Task: estimate the TM result for a neutral Co antisite on the Cr site in tetragonal Ga3Co4Cr in P4/mmm (32-atom simulation cell, with respect to the elemental phases) (remark: doubtful: it includes the strain energy of another functional's geometry).
Answer: E_form 0.4 eV

Q: What does HSE06 give for monoclinic AuAgRb2Cs2P2 in C2?
A: The atomic volume is 34 Å³/atom.